Computed values

[HSE] Au2Nb in P6/mmm, hexagonal, Li_Nb, 1 of 9 replaced: DOS near EF (about ±0.4 eV) = 0.310 states/eV per atom
[GGA-PBEsol] La4NP2Bi in Cmcm, orthorhombic, V_P⁰, simulation box of 32 atoms (remark: doubtful: it relaxed to a cell whose proportions differ from the given one's by over 8%): DOS near EF (about ±0.4 eV) = 0.445 states/eV per atom
[r2SCAN+rVV10] Ti2MnTe6 in P-3m1, neutral Ti-on-Mn antisite, 36-atom cell: DOS near EF (about ±0.4 eV) = 0.452 states/eV per atom, near-EF spin polarization = 25.36 %, net spin magnetisation per cell = 9.549 μB, maximum local spin moment = 3.575 μB
[rVV10] Rb2NbCl6 in Fm-3m: DOS near EF (about ±0.4 eV) = 0.795 states/eV per atom
[r2SCAN+D3(BJ)] ordered Hf0.75Ti0.25Se2 in P2/m, monoclinic: DOS near EF (about ±0.4 eV) = 0.104 states/eV per atom
[GGA-PBEsol] Zn5Sr in P6/mmm, hexagonal, Cu_Zn (6-fold site), 1 of 30 replaced: DOS near EF (about ±0.4 eV) = 0.393 states/eV per atom
[HSE] RhPdSrGe2 in I-4m2, tetragonal: DOS near EF (about ±0.4 eV) = 0.478 states/eV per atom
[HISS] Mo2TaS6, V_S⁰ (next to 2 Mo and 1 Ta) in a sheet, simulation box of 27 atoms: DOS near EF (about ±0.4 eV) = 0.151 states/eV per atom